Calculated properties

r2SCAN gives HfZr₃O₈ (space group I-42m) a Frohlich binding (hole) of 259 meV and a Frohlich binding (electron) of 173 meV.

r2SCAN with spin–orbit coupling gives holes in Tl2BeF4 (space group Pnma) (remark: The holes are so heavy that they may hop rather than move in bands, which the calculation assumes) a highest power factor over relaxation time (300 K) of 13 ×10¹⁰ W/(m K² s), a highest power factor over relaxation time (600 K) of 14 ×10¹⁰ W/(m K² s) and a highest power factor over relaxation time (900 K) of 14 ×10¹⁰ W/(m K² s).

PBEsol with spin–orbit coupling gives Sc₂Ni₂Sn (space group P4/mbm) a plasma energy of 4.3 eV, a root mean square Fermi speed of 0.40 ×10⁶ m/s, a states of both spins at Fermi level of 0.73 per eV per atom, an electron phonon coupling lambda of 0.40, a transport electron phonon coupling of 0.43 and a phonon energy below which half of the transport coupling lies of 16 meV.

r2SCAN predicts that Sr₇Nb₆O₂₁ (space group R-3) (remark: has imaginary modes) has a most imaginary phonon frequency of -28 cm-1.

r2SCAN with spin–orbit coupling gives electrons in K₂ZnGe₂O₆ (space group C222₁) a Seebeck coefficient at 600 K (doping 1e+18 per cm³) of -472 μV/K, a Seebeck coefficient at 600 K (doping 1e+19 per cm³) of -278 μV/K and a Seebeck coefficient at 600 K (doping 1e+20 per cm³) of -110 μV/K.

r2SCAN predicts that LaMg2TaN4 (space group Pmn21) (at 300 K) has a cubic forces at classical thermal displacements percent of harmonic of 15, a four phonon percent of heat carrying phonons scattering of 3 and a tunnelling percent of conductivity of 2.

r2SCAN predicts that YSc2N3 (space group P-3m1) (at 300 K) has a frequency below which heat is carried in 100 nm grains (50%) of 167 cm-1 and a frequency below which heat is carried in 100 nm grains (90%) of 380 cm-1.

r2SCAN predicts that CoCrS₃ (space group P2₁/m) (temperature: 300 K) has a median speed (heat carriers along the worst direction) of 2.1 km/s and a median lifetime (heat carriers along the worst direction) of 25 ps.

HSE06 predicts that the Si 2p3/2 core level of α-Ta5Si3 (space group I4/mcm) has a binding energy from the Fermi level of 98.96 eV.

r2SCAN and r2SCAN+rVV10 gives NaYSe2 (space group R-3m) a highest polar longitudinal frequency of 244 cm-1.

HSE06 with spin–orbit coupling predicts that electrons in rutile PtO₂ (space group P4₂/mnm) has a Seebeck coefficient at 900 K (doping 1e+18 per cm³) of -427 μV/K, a Seebeck coefficient at 900 K (doping 1e+19 per cm³) of -365 μV/K, a Seebeck coefficient at 900 K (doping 1e+20 per cm³) of -217 μV/K and a Seebeck coefficient at 900 K (doping 1e+21 per cm³) of -152 μV/K.

r2SCAN+rVV10 gives Mn₂VS₆ (space group C2/m) a formation energy of -0.85 eV/atom.